Formula; Space group; Theory; Result
ScHfZr₂P₄; P2/m; r2SCAN meta-GGA; "field gradient Vzz (Sc) -0.25 ×10²¹ V/m²; field gradient's asymmetry (Sc) 0.41; quadrupole coupling size (Sc) 1.34 MHz; highest NQR line (Sc) 0.282 MHz; field gradient Vzz (Hf) -2.49 ×10²¹ V/m²; field gradient's asymmetry (Hf) 0.34"
FeVF6; R-3; r2SCAN+U; "field gradient Vzz (F) 10.2 ×10²¹ V/m²; field gradient's asymmetry (F) 0.10"
Sr₅As₂P₆; C2/m; r2SCAN+rVV10; "field gradient Vzz (As) 30.4 ×10²¹ V/m²; field gradient's asymmetry (As) 0.03; quadrupole coupling size (As) 229 MHz; highest NQR line (As) 114 MHz"
Y2MgPt2; P4/mbm; r2SCAN meta-GGA; "field gradient Vzz (Y) 5.01 ×10²¹ V/m²; field gradient's asymmetry (Y) 0.57; field gradient Vzz (Mg) 1.49 ×10²¹ V/m²; field gradient's asymmetry (Mg) 0.00; quadrupole coupling size (Mg) 7.16 MHz; highest NQR line (Mg) 2.15 MHz"
PdGe2; Pnnm; r2SCAN meta-GGA; "field gradient Vzz (Pd) -1.95 ×10²¹ V/m²; field gradient's asymmetry (Pd) 0.08; quadrupole coupling size (Pd) 31.1 MHz; highest NQR line (Pd) 9.32 MHz; field gradient Vzz (Ge) -9.95 ×10²¹ V/m²; field gradient's asymmetry (Ge) 0.62"
RuRhPdPt; P4mm; r2SCAN meta-GGA; "field gradient Vzz (Ru) -1.67 ×10²¹ V/m²; field gradient's asymmetry (Ru) 0.00; quadrupole coupling size (Ru) 18.6 MHz; highest NQR line (Ru) 5.59 MHz; field gradient Vzz (Rh) -1.04 ×10²¹ V/m²; field gradient's asymmetry (Rh) 0.00"
Ca2ZnAs2; Ibam; r2SCAN meta-GGA; "field gradient Vzz (Ca) -1.04 ×10²¹ V/m²; field gradient's asymmetry (Ca) 0.02; quadrupole coupling size (Ca) 1.03 MHz; highest NQR line (Ca) 0.221 MHz; field gradient Vzz (Zn) 1.01 ×10²¹ V/m²; field gradient's asymmetry (Zn) 0.55"
ZrSeS; P2₁/m; r2SCAN+rVV10; "field gradient Vzz (S) -0.41 ×10²¹ V/m²; field gradient's asymmetry (S) 0.58; quadrupole coupling size (S) 0.690 MHz; highest NQR line (S) 0.364 MHz"
Y₄MgZn₅; P4/mmm; r2SCAN meta-GGA; "field gradient Vzz (Mg) -0.87 ×10²¹ V/m²; field gradient's asymmetry (Mg) 0.00; quadrupole coupling size (Mg) 4.16 MHz; highest NQR line (Mg) 1.25 MHz"
PdAuAl; Cmcm; r2SCAN meta-GGA; "field gradient Vzz (Pd) -2.06 ×10²¹ V/m²; field gradient's asymmetry (Pd) 0.14; quadrupole coupling size (Pd) 32.9 MHz; highest NQR line (Pd) 9.84 MHz; field gradient Vzz (Al) 0.51 ×10²¹ V/m²; field gradient's asymmetry (Al) 0.24"
Sc₂PBr₂; P3̄m1; r2SCAN+rVV10; "field gradient Vzz (Br) 1.29 ×10²¹ V/m²; field gradient's asymmetry (Br) 0.00; quadrupole coupling size (Br) 9.64 MHz; highest NQR line (Br) 4.82 MHz"
Ni₃Zn₂Al; P3̄m1; r2SCAN meta-GGA; "field gradient Vzz (Zn) -0.20 ×10²¹ V/m²; field gradient's asymmetry (Zn) 0.00; quadrupole coupling size (Zn) 0.585 MHz; highest NQR line (Zn) 0.175 MHz; field gradient Vzz (Al) 0.21 ×10²¹ V/m²; field gradient's asymmetry (Al) 0.00"